Simulation summary

FrScSe2 [R-3m] by HSE -> volume 30.0 Å³/atom